Formula & Space group & Case & Method & Remark & Result \\
\hline
ReSeTe & - & Se-site S (SSe) (site 1 of 2) in a sheet, 1 in 12 & PBEsol & - & substitution energy E$_{sub}$ -0.40 eV \\
orthorhombic magnesium telluride (MgTe$_{2}$) & Pnnm, #58 & - & LDA & doubtful: it includes the strain energy of another functional's geometry & formation enthalpy -0.52 eV/atom \\
tetragonal Pt$_{5}$Pd intermetallic & P4/mmm, #123 & (110) facet, 7.8 Å film & GAM & - & workfunction 5.28 eV \\
CaYTeSe & R3m & - & WC & - & electronic density of states near the Fermi level (within about 0.4 eV) 0.400 states/eV per atom \\
trigonal PdNiAgIn$_{2}$ intermetallic & P3m1, #156 & - & r2SCAN-L & - & electronic density of states near the Fermi level (within about 0.4 eV) 0.499 states/eV per atom \\
Ba3SnCl2 & Immm & (001) surface, 13.7 Å film & PBEsol & - & computed bandgap 0.00 eV \\
monoclinic In$_{2}$Al$_{4}$Te$_{5}$Se & Cm, #8 & - & HSE06+D3 & - & crystallographic density D$_{x}$ 4.517 g/cm³; nearest-neighbor distance averaged over all atoms 2.619 Å; unit cell dimension a 18.18 Å; b 4.107 Å; c 10.79 Å; lattice angle β of the conventional cell 105.7 deg \\
A15 Mo3Pt & Pm-3n & Li substituting for Pt, 1 in 8 & SCAN+rVV10 & - & electronic density of states near the Fermi level (within about 0.4 eV) 0.911 states/eV per atom \\